{"compound": "rhombohedral Na₄Dy₃ScTe₈", "space_group": "R-3m", "method": "r²SCAN+rVV10", "electron band mass [mₑ]": 0.62}
{"compound": "rhombohedral Ni₂(SO₄)₃", "space_group": "R-3", "method": "r²SCAN+U", "electron band mass [mₑ]": 9.30}
{"compound": "tetragonal Ca₈AuAs₅", "space_group": "I-4", "method": "r²SCAN+rVV10", "electron band mass [mₑ]": 1.90}
{"compound": "orthorhombic La₂NiGaSe₅", "space_group": "Cmc2₁", "method": "DFT (r2SCAN)", "electron band mass [mₑ]": 0.73}
{"compound": "monoclinic Li₂Tl₂NpS₄", "space_group": "C2/m", "method": "DFT (r2SCAN)", "electron band mass [mₑ]": 4.20}
{"compound": "orthorhombic K₅BaH₇", "space_group": "Cmcm", "method": "DFT (r2SCAN)", "electron band mass [mₑ]": 0.73}
{"compound": "KTlPu2Cl8", "space_group": "P2/m", "method": "r²SCAN+rVV10", "electron band mass [mₑ]": 16.00}
{"compound": "tetragonal BaBiTe₂F", "space_group": "P4/nmm", "method": "r²SCAN+rVV10", "electron band mass [mₑ]": 0.21}
{"compound": "monoclinic KNaSi₂O₅", "space_group": "P2₁/c", "method": "DFT (r2SCAN)", "electron band mass [mₑ]": 0.48}
{"compound": "CrWO3", "space_group": "P21/c", "method": "r²SCAN+U", "electron band mass [mₑ]": 3.50}
{"compound": "Co2O(AsO4)", "space_group": "Pnnm", "method": "r²SCAN+U", "electron band mass [mₑ]": 1.70}
{"compound": "triclinic C₁₈H₁₈FNO", "space_group": "P-1", "method": "r²SCAN+rVV10", "electron band mass [mₑ]": 4.50}
{"compound": "BaSr2CaSe4", "space_group": "P2/m", "method": "r²SCAN+rVV10", "electron band mass [mₑ]": 0.42}
{"compound": "LiTl2GaF6", "space_group": "Fm-3m", "method": "DFT (r2SCAN)", "electron band mass [mₑ]": 0.51}
{"compound": "rhombohedral Lu₆IrO₁₂", "space_group": "R-3", "method": "DFT (r2SCAN)", "electron band mass [mₑ]": 17.00}
{"compound": "triclinic C₁₁H₆F₅NO₂", "space_group": "P-1", "method": "r²SCAN+rVV10", "electron band mass [mₑ]": 2.00}
{"compound": "orthorhombic TaAsPCl₁₃", "space_group": "Cmc2₁", "method": "r²SCAN+rVV10", "electron band mass [mₑ]": 21.00}
{"compound": "K2MgSn2S6", "space_group": "C2/m", "method": "r²SCAN+rVV10", "electron band mass [mₑ]": 0.77}
{"compound": "triclinic VO₂F", "space_group": "P1", "method": "DFT (r2SCAN)", "electron band mass [mₑ]": 11.00}
{"compound": "trigonal LuCuSeS", "space_group": "P3m1", "method": "DFT (r2SCAN)", "electron band mass [mₑ]": 0.77}
{"compound": "C4H9Br3FMnN", "space_group": "P21", "method": "r²SCAN+rVV10", "electron band mass [mₑ]": 16.00}
{"compound": "RbZnPuTe3", "space_group": "Cmcm", "method": "r²SCAN+rVV10", "electron band mass [mₑ]": 4.30}
{"compound": "triclinic Ag₂HgAuCl₆", "space_group": "P1", "method": "r²SCAN+rVV10", "electron band mass [mₑ]": 13.00}
{"compound": "triclinic Li₃TcH₇", "space_group": "P1", "method": "DFT (r2SCAN)", "electron band mass [mₑ]": 3.20}
{"compound": "NpBr2F", "space_group": "R3m", "method": "r²SCAN+rVV10", "electron band mass [mₑ]": 38.00}
{"compound": "triclinic SrAg₂SnSeS₃", "space_group": "P1", "method": "r²SCAN+rVV10", "electron band mass [mₑ]": 0.29}
{"compound": "monoclinic Ca₂TiVO₆", "space_group": "P2₁/c", "method": "r²SCAN+U", "electron band mass [mₑ]": 0.98}
{"compound": "orthorhombic Tl₄IBr₃", "space_group": "Cmmm", "method": "r²SCAN+rVV10", "electron band mass [mₑ]": 0.33}
{"compound": "trigonal CsAgTcCl₆", "space_group": "P-31c", "method": "r²SCAN+rVV10", "electron band mass [mₑ]": 11.00}
{"compound": "monoclinic KSbBr₄", "space_group": "C2/c", "method": "r²SCAN+rVV10", "electron band mass [mₑ]": 1.80}
{"compound": "triclinic La₄Ti₃O₁₂", "space_group": "P-1", "method": "DFT (r2SCAN)", "electron band mass [mₑ]": 1.10}
{"compound": "3R-MoTe2", "space_group": "R3m", "method": "r²SCAN+rVV10", "electron band mass [mₑ]": 0.64}